aminated monoclinic HfO2(001), with 3.8 bridging NH2 and 3.8 bridging OH per nm², recoil ejection of H from the surface, kick along the outward normal to the H atom, which has 1 H-N bond to the surface and is outermost, 1.06 nm² cell at 0 K by r²SCAN molecular dynamics (remark: not checked against measurements) => min. recoil energy required for ejection 5.41 eV, ratio of threshold recoil energy to frozen-atom removal energy 1.06
Si0.5Ge0.5(100)-(2 × 1) with singly H-capped dimer atoms and 6.5 × 10¹⁴ cm⁻² of added O, recoil ejection of O from the surface, O bonded to 2 Si atoms of the slab and 1.21 Å lower than the highest atom, initial velocity along the outward normal, 1.22 nm² supercell, T = 0 K by r²SCAN molecular dynamics (remark: not checked against measurements) => min. recoil energy required for ejection 11.7 eV, ratio of threshold recoil energy to frozen-atom removal energy 1.29
self-supported h-BN sheet one atomic layer thick, recoil ejection of N from the surface, PKA: outermost N, 3 N-B bonds to the surface, polar angle 50° from the outward normal, random unblocked azimuth, 4.06 nm² cell, 0 K by r²SCAN molecular dynamics (remark: it probably has to squeeze past another atom) => min. recoil energy required for ejection 21.1 eV, ratio of threshold recoil energy to frozen-atom removal energy 1.60